Relaxed structures from a DFT study of interstitial C at the C core of the 90° Shockley partial in SiC (F-43m)

They can include metastable forms and reference structures, such as a clean host or a free molecule. Learned potentials proposed many of the starting structures, and made any amorphous part.

The defect in the dipole's cell (C289Si288, charge +1, net moment 1 μB), relaxed in r2SCAN:
577
Lattice="15.0888 -15.1411 0.0158 16.9147 15.1411 -0.0209 0 0 12.3218" pbc="T T T"
Si 17.467 -12.286 0.013
C 12.078 -10.396 0.009
Si 13.854 -9.769 0.009
C 8.459 -7.863 0.012
C 13.828 -7.878 0.007
Si 15.607 -7.256 0.006
C 15.629 -5.373 0.006
Si 22.655 -4.813 0.003
Si 6.6 -4.701 0.01
Si 17.41 -4.749 0.004
C 22.653 -2.957 0.006
C 17.5 -2.88 0.006
C 27.817 -2.859 0.007
C 6.524 -2.807 0.006
C 12.182 -2.818 0.002
Si 24.354 -2.259 0.018
Si 2.877 -2.202 0.011
Si 14.02 -2.196 0.004
Si 19.292 -2.24 0
C 19.53 -0.432 0
C 24.238 -0.371 0.035
C 2.628 -0.312 0.032
C 14.276 -0.311 0.006
Si 0.821 0.323 0.007
Si 16.087 0.319 -0.002
Si 6.051 0.364 0.022
C 21.884 2.084 0.009
C 16.289 2.209 0.001
C 27.305 2.208 -0.006
Si 18.108 2.824 0.001
Si 23.673 2.784 0.027
Si 12.829 2.91 -0.001
C 18.167 4.721 0
C 23.609 4.696 0.014
C 12.867 4.776 0
Si 19.971 5.325 0.004
Si 14.634 5.387 -0.001
Si 25.393 5.362 -0.003
C 19.977 7.234 -0.001
C 9.339 7.25 -0.011
C 14.634 7.267 -0.002
Si 11.1 7.869 0
Si 16.403 7.89 -0.005
Si 21.763 7.874 0.002
C 11.071 9.737 0.007
C 16.361 9.779 -0.009
C 21.733 9.781 -0.006
Si 12.812 10.393 -0.004
Si 18.128 10.404 -0.01
C 18.031 12.296 -0.015
Si 14.46 12.931 -0.017
Si 10.918 0.51 0.128
Si 8.803 0.513 1.178
C 20.038 -10.37 1.531
Si 16.515 -9.773 1.549
C 11.149 -7.859 1.547
C 16.489 -7.89 1.547
C 21.776 -7.884 1.535
Si 18.255 -7.263 1.544
Si 23.544 -7.286 1.541
Si 12.941 -7.239 1.548
C 18.269 -5.39 1.546
C 23.53 -5.432 1.544
C 7.549 -5.299 1.546
C 12.962 -5.343 1.549
Si 20.036 -4.786 1.546
Si 9.364 -4.661 1.509
Si 14.763 -4.728 1.547
C 9.402 -2.73 1.453
Si 11.324 -2.152 1.527
Si 16.672 -2.211 1.539
Si 26.939 -2.229 1.548
C 16.893 -0.326 1.543
C 26.739 -0.338 1.548
Si 18.743 0.276 1.487
Si 24.948 0.283 1.525
Si 30.196 0.326 1.528
C 3.27 2.226 1.536
C 13.649 2.228 1.539
C 18.994 2.172 1.525
C 8.453 2.323 1.469
Si 20.862 2.736 1.516
Si 4.989 2.904 1.517
Si 15.435 2.853 1.538
Si 10.205 2.957 1.526
C 15.5 4.741 1.537
C 20.879 4.665 1.529
C 26.307 4.734 1.539
C 10.223 4.804 1.534
Si 6.701 5.402 1.507
Si 11.991 5.397 1.538
Si 17.285 5.362 1.535
C 22.679 7.238 1.542
C 11.984 7.265 1.541
C 17.294 7.256 1.534
Si 13.746 7.89 1.535
Si 19.078 7.879 1.533
C 13.705 9.772 1.533
C 19.043 9.779 1.532
Si 15.46 10.405 1.529
Si 20.822 10.421 1.532
C 15.365 12.294 1.522
Si 17.111 12.931 1.523
C 16.904 14.824 1.523
C 13.074 -12.921 1.553
Si 14.833 -12.289 1.554
C 14.752 -10.402 1.551
Si 11.176 -9.762 1.553
Si 7.551 -7.232 1.555
Si 25.273 -4.796 1.552
C 20.09 -2.919 1.553
C 25.227 -2.911 1.553
C 3.826 -2.819 1.555
C 14.857 -2.837 1.551
Si 21.844 -2.367 1.571
Si 5.609 -2.153 1.568
C 5.341 -0.262 1.614
C 11.733 -0.293 1.587
Si 3.484 0.342 1.566
Si 13.489 0.338 1.557
C 24.618 2.157 1.593
Si 26.396 2.839 1.554
Si 22.682 5.307 1.55
C 22.293 -0.557 1.801
C 23.64 -0.491 2.656
C 9.088 -0.276 2.907
Si 8.592 -2.109 3.026
Si 7.585 2.953 3.018
C 7.586 4.804 3.043
C 15.729 -12.926 3.095
Si 17.475 -12.286 3.095
C 12.082 -10.395 3.094
C 17.404 -10.405 3.089
Si 13.857 -9.767 3.092
Si 19.155 -9.765 3.082
C 8.448 -7.88 3.094
C 13.831 -7.876 3.088
C 19.13 -7.897 3.084
Si 15.61 -7.253 3.087
Si 20.891 -7.286 3.08
Si 10.242 -7.224 3.084
C 15.634 -5.366 3.087
C 20.888 -5.433 3.087
C 10.252 -5.298 3.072
Si 22.652 -4.877 3.097
Si 12.074 -4.701 3.087
Si 17.415 -4.743 3.084
Si 6.651 -4.646 3.091
C 22.646 -3.055 3.106
C 17.502 -2.858 3.087
C 27.831 -2.866 3.077
C 12.149 -2.801 3.097
C 6.644 -2.674 3.092
Si 24.334 -2.422 3.085
Si 2.87 -2.204 3.089
Si 14.005 -2.19 3.091
Si 19.283 -2.243 3.081
C 19.485 -0.357 3.075
C 2.637 -0.311 3.091
C 14.265 -0.305 3.113
C 29.369 -0.315 3.072
Si 21.248 0.243 3.072
Si 0.837 0.324 3.08
Si 16.079 0.323 3.086
Si 27.568 0.324 3.062
Si 10.862 0.358 3.095
C 21.694 2.109 3.094
C 11.018 2.245 3.06
C 16.29 2.211 3.075
C 27.318 2.213 3.089
C 5.832 2.347 3.069
Si 23.603 2.69 3.123
Si 18.105 2.828 3.061
Si 12.795 2.867 3.073
Si 29.088 2.855 3.079
C 23.579 4.638 3.099
C 12.849 4.748 3.076
C 18.17 4.725 3.07
Si 19.974 5.333 3.065
Si 25.374 5.335 3.08
Si 9.348 5.41 3.069
Si 14.624 5.371 3.075
C 19.986 7.247 3.069
C 9.338 7.264 3.073
C 14.628 7.256 3.074
Si 11.099 7.88 3.078
Si 16.399 7.883 3.073
Si 21.778 7.891 3.075
C 11.069 9.753 3.081
C 16.358 9.773 3.069
C 21.764 9.819 3.071
Si 12.819 10.391 3.072
Si 18.126 10.401 3.069
C 18.027 12.294 3.064
Si 14.472 12.932 3.061
Si 6.01 0.501 3.207
C 23.497 -0.342 4.056
Si 8.117 0.517 4.264
C 13.074 -12.926 4.641
Si 14.835 -12.291 4.639
C 14.751 -10.403 4.633
C 20.038 -10.368 4.631
Si 11.165 -9.771 4.631
Si 16.515 -9.771 4.63
C 11.143 -7.867 4.624
C 16.491 -7.887 4.628
C 21.78 -7.884 4.62
Si 18.258 -7.259 4.624
Si 23.548 -7.287 4.634
Si 7.546 -7.237 4.633
Si 12.938 -7.244 4.626
C 18.275 -5.381 4.626
C 23.539 -5.435 4.641
C 7.547 -5.304 4.631
C 12.963 -5.348 4.623
Si 20.044 -4.78 4.625
Si 25.278 -4.794 4.642
Si 9.36 -4.666 4.624
Si 14.764 -4.729 4.625
C 20.103 -2.901 4.628
C 25.235 -2.899 4.646
C 3.81 -2.837 4.623
C 14.861 -2.84 4.627
C 9.394 -2.734 4.623
Si 21.866 -2.367 4.634
Si 5.578 -2.156 4.628
Si 16.669 -2.208 4.624
Si 26.95 -2.243 4.607
C 22.125 -0.468 4.569
C 26.729 -0.354 4.557
C 16.896 -0.322 4.627
Si 3.429 0.336 4.649
Si 13.429 0.348 4.649
Si 18.69 0.309 4.615
Si 30.211 0.322 4.608
C 3.266 2.226 4.625
C 13.637 2.23 4.619
C 18.952 2.195 4.614
C 8.445 2.323 4.553
Si 20.787 2.806 4.609
Si 26.376 2.821 4.633
Si 4.987 2.909 4.623
Si 10.201 2.913 4.596
Si 15.431 2.851 4.615
C 15.498 4.74 4.616
C 20.852 4.704 4.615
C 26.292 4.717 4.621
C 10.22 4.776 4.604
Si 22.662 5.316 4.622
Si 6.704 5.399 4.595
Si 11.986 5.388 4.614
Si 17.285 5.359 4.612
C 22.672 7.242 4.616
C 11.982 7.259 4.615
C 17.293 7.252 4.613
Si 13.747 7.882 4.613
Si 19.076 7.874 4.611
C 13.707 9.76 4.607
C 19.039 9.772 4.608
Si 15.462 10.399 4.609
Si 20.817 10.412 4.609
C 15.37 12.289 4.602
Si 17.117 12.929 4.606
C 16.925 14.824 4.606
Si 11.284 -2.155 4.652
C 5.184 -0.288 4.683
C 11.563 -0.266 4.695
C 24.581 2.124 4.712
Si 25.003 0.276 5.033
C 7.831 -0.286 5.98
C 27.829 -2.9 6.146
Si 8.318 -2.146 6.1
C 19.542 -0.34 6.133
C 29.366 -0.332 6.138
Si 21.366 0.265 6.126
Si 27.57 0.27 6.111
C 21.67 2.152 6.141
C 5.882 2.254 6.147
Si 7.593 2.938 6.105
C 7.585 4.789 6.128
Si 9.35 5.39 6.145
Si 12.82 10.37 6.146
C 18.033 12.292 6.149
Si 14.466 12.913 6.14
C 15.73 -12.926 6.179
Si 17.473 -12.284 6.177
C 12.065 -10.41 6.173
C 17.405 -10.398 6.17
Si 13.847 -9.774 6.172
Si 19.155 -9.744 6.164
C 8.444 -7.882 6.174
C 13.824 -7.881 6.168
C 19.138 -7.873 6.164
Si 15.607 -7.254 6.168
Si 20.905 -7.26 6.161
Si 10.241 -7.239 6.165
C 15.633 -5.365 6.167
C 20.919 -5.387 6.165
C 10.266 -5.327 6.152
Si 22.69 -4.798 6.18
Si 6.599 -4.701 6.17
Si 12.082 -4.714 6.164
Si 17.417 -4.738 6.166
C 17.507 -2.85 6.165
C 22.738 -2.909 6.181
C 6.524 -2.806 6.167
C 12.178 -2.82 6.164
Si 2.879 -2.204 6.174
Si 14.015 -2.196 6.167
Si 19.295 -2.226 6.164
C 2.637 -0.314 6.199
C 14.271 -0.31 6.169
Si 0.835 0.322 6.179
Si 16.073 0.325 6.163
Si 6.052 0.364 6.185
C 16.279 2.212 6.161
C 27.283 2.164 6.169
C 11.071 2.351 6.153
Si 18.087 2.837 6.159
Si 23.533 2.753 6.199
Si 29.063 2.837 6.161
Si 12.83 2.91 6.159
C 18.161 4.728 6.159
C 23.555 4.674 6.169
C 12.868 4.777 6.158
Si 19.96 5.343 6.159
Si 25.357 5.331 6.16
Si 14.636 5.385 6.158
C 9.342 7.241 6.151
C 19.973 7.242 6.156
C 14.634 7.265 6.156
Si 11.099 7.868 6.157
Si 16.405 7.885 6.155
Si 21.761 7.876 6.156
C 11.069 9.739 6.166
C 16.361 9.774 6.152
C 21.733 9.781 6.151
Si 18.13 10.4 6.151
Si 24.502 -2.314 6.288
Si 10.922 0.51 6.285
C 25.059 -0.497 6.766
Si 8.801 0.513 7.345
C 26.579 -0.488 7.5
C 9.402 -2.732 7.614
C 22.101 -0.391 7.636
C 8.454 2.321 7.63
C 13.07 -12.932 7.711
Si 14.83 -12.293 7.715
C 14.748 -10.405 7.711
C 20.038 -10.371 7.692
Si 11.139 -9.8 7.712
Si 16.513 -9.771 7.709
C 11.132 -7.884 7.707
C 16.491 -7.886 7.706
C 21.776 -7.887 7.696
Si 12.93 -7.252 7.709
Si 18.259 -7.254 7.705
Si 23.544 -7.298 7.703
Si 7.546 -7.232 7.715
C 23.536 -5.455 7.707
C 12.958 -5.351 7.709
C 18.28 -5.375 7.703
C 7.548 -5.299 7.706
Si 20.051 -4.761 7.705
Si 9.363 -4.664 7.671
Si 14.761 -4.73 7.709
C 20.12 -2.879 7.697
C 3.826 -2.821 7.717
C 14.858 -2.836 7.711
Si 21.888 -2.279 7.706
Si 26.954 -2.325 7.702
Si 5.609 -2.153 7.73
Si 11.322 -2.154 7.69
Si 16.671 -2.207 7.708
C 16.901 -0.32 7.703
Si 3.486 0.342 7.731
Si 13.489 0.341 7.721
Si 18.717 0.306 7.695
Si 30.182 0.316 7.686
C 3.273 2.225 7.699
C 13.65 2.23 7.703
C 18.959 2.193 7.7
Si 26.276 2.732 7.704
Si 20.793 2.801 7.706
Si 4.99 2.904 7.679
Si 15.437 2.854 7.708
Si 10.207 2.954 7.688
C 15.501 4.742 7.702
C 20.854 4.703 7.703
C 26.252 4.669 7.695
C 10.224 4.799 7.696
Si 22.66 5.328 7.713
Si 6.701 5.4 7.668
Si 11.992 5.394 7.697
Si 17.287 5.361 7.705
C 22.671 7.249 7.7
C 11.984 7.26 7.7
C 17.295 7.254 7.7
Si 13.746 7.885 7.698
Si 19.078 7.876 7.701
C 13.703 9.764 7.696
C 19.043 9.776 7.696
Si 15.459 10.398 7.692
Si 20.822 10.42 7.694
C 15.362 12.285 7.684
Si 17.108 12.927 7.686
C 16.897 14.82 7.686
Si 25.282 -4.841 7.752
C 25.257 -3.006 7.81
C 5.343 -0.263 7.777
C 11.73 -0.293 7.752
C 24.378 2.11 7.77
Si 23.856 0.239 7.943
C 9.09 -0.277 9.071
Si 27.417 0.274 9.149
C 12.064 -10.416 9.248
C 17.402 -10.406 9.248
Si 13.845 -9.778 9.248
Si 19.154 -9.764 9.242
C 13.825 -7.885 9.247
C 19.13 -7.895 9.242
Si 15.607 -7.256 9.246
Si 20.891 -7.281 9.238
Si 10.24 -7.227 9.244
C 15.635 -5.368 9.245
C 20.89 -5.427 9.24
C 10.253 -5.299 9.232
Si 22.653 -4.856 9.237
Si 12.074 -4.702 9.248
Si 17.418 -4.739 9.245
C 22.654 -3.038 9.223
C 17.51 -2.854 9.242
Si 19.298 -2.231 9.242
Si 8.592 -2.11 9.188
C 19.53 -0.347 9.236
C 29.283 -0.329 9.186
Si 0.827 0.322 9.24
Si 21.325 0.255 9.197
C 11.019 2.245 9.223
C 16.294 2.211 9.249
C 27.267 2.172 9.213
C 5.833 2.346 9.23
Si 29.052 2.827 9.219
Si 12.796 2.867 9.238
Si 7.585 2.951 9.18
C 12.849 4.748 9.238
C 18.172 4.723 9.248
C 7.585 4.8 9.203
Si 25.363 5.337 9.24
Si 9.347 5.404 9.231
Si 14.624 5.372 9.241
C 19.986 7.245 9.244
C 9.338 7.254 9.236
C 14.626 7.257 9.239
Si 11.103 7.859 9.249
Si 16.399 7.883 9.239
Si 21.777 7.894 9.242
C 16.356 9.773 9.234
C 21.764 9.821 9.234
Si 12.815 10.374 9.244
Si 18.124 10.4 9.233
C 18.024 12.292 9.227
Si 14.456 12.922 9.219
C 15.728 -12.928 9.253
Si 17.474 -12.287 9.255
C 8.447 -7.879 9.252
Si 6.651 -4.645 9.253
C 27.829 -2.886 9.258
C 12.15 -2.801 9.258
C 6.645 -2.674 9.253
Si 24.337 -2.352 9.332
Si 2.867 -2.206 9.251
Si 14.008 -2.191 9.255
C 2.631 -0.312 9.253
C 14.272 -0.305 9.275
Si 16.092 0.324 9.262
Si 10.863 0.358 9.26
C 21.679 2.14 9.251
Si 18.111 2.825 9.26
Si 23.545 2.776 9.3
C 23.557 4.691 9.266
Si 19.976 5.331 9.257
C 11.078 9.713 9.265
Si 6.011 0.5 9.369
C 23.845 -0.534 9.66
Si 8.117 0.517 10.428
C 22.365 -0.546 10.478
Si 21.862 -2.344 10.744
C 26.721 -0.348 10.745
Si 30.153 0.318 10.749
C 8.444 2.322 10.715
C 13.057 -12.93 10.783
Si 14.824 -12.297 10.789
C 14.746 -10.408 10.789
C 20.035 -10.369 10.79
Si 11.169 -9.767 10.788
Si 16.511 -9.775 10.788
C 11.148 -7.862 10.783
C 16.487 -7.891 10.787
C 21.775 -7.886 10.778
Si 18.254 -7.262 10.782
Si 23.542 -7.283 10.789
Si 7.55 -7.23 10.794
Si 12.94 -7.242 10.786
C 18.271 -5.387 10.783
C 23.528 -5.432 10.792
C 7.549 -5.301 10.792
C 12.965 -5.347 10.783
Si 20.04 -4.777 10.779
Si 25.276 -4.804 10.811
Si 9.362 -4.663 10.784
Si 14.766 -4.73 10.786
C 20.1 -2.909 10.774
C 25.232 -2.944 10.837
C 3.809 -2.837 10.785
C 14.866 -2.842 10.786
C 9.396 -2.732 10.784
Si 5.577 -2.156 10.789
Si 11.286 -2.153 10.814
Si 16.68 -2.212 10.79
Si 26.924 -2.242 10.785
C 5.181 -0.288 10.843
C 16.919 -0.327 10.789
Si 3.426 0.335 10.807
Si 13.432 0.348 10.812
Si 18.772 0.277 10.824
Si 24.938 0.289 10.849
C 3.264 2.225 10.784
C 13.638 2.23 10.783
C 18.993 2.175 10.803
C 24.601 2.178 10.799
Si 20.85 2.741 10.821
Si 26.373 2.834 10.771
Si 4.985 2.908 10.783
Si 10.2 2.912 10.759
Si 15.433 2.85 10.784
C 15.497 4.74 10.781
C 20.875 4.673 10.804
C 26.304 4.733 10.774
C 10.219 4.775 10.767
Si 22.671 5.331 10.803
Si 6.701 5.399 10.753
Si 11.987 5.383 10.78
Si 17.285 5.359 10.783
C 11.985 7.249 10.785
C 17.293 7.253 10.778
C 22.674 7.251 10.786
Si 13.745 7.884 10.781
Si 19.076 7.874 10.78
C 13.705 9.765 10.782
C 19.039 9.772 10.773
Si 15.458 10.404 10.773
Si 20.816 10.412 10.773
C 15.361 12.296 10.765
Si 17.107 12.931 10.765
C 16.89 14.825 10.755
C 11.565 -0.265 10.857
C 7.827 -0.286 12.139
C 15.721 -12.927 12.334
C 17.401 -10.403 12.33
Si 19.15 -9.75 12.323
C 19.13 -7.883 12.324
Si 20.894 -7.27 12.319
Si 10.253 -7.225 12.324
C 20.896 -5.41 12.324
C 10.271 -5.318 12.312
Si 12.087 -4.709 12.324
Si 8.317 -2.144 12.26
C 29.348 -0.317 12.311
Si 22.377 0.181 12.304
Si 27.546 0.314 12.296
C 5.88 2.255 12.308
C 11.071 2.352 12.315
Si 7.591 2.939 12.266
Si 29.077 2.85 12.311
C 7.584 4.792 12.288
Si 9.347 5.395 12.305
